First-principles data

compound	symmetry	method	mixing energy relative to NaAcPb2S4 and NaAcPb2Se4 in the I4/mmm structure [meV atom⁻¹]
NaAcPb2Se2S2	Imm2, #44	r2SCAN+rVV10	7.340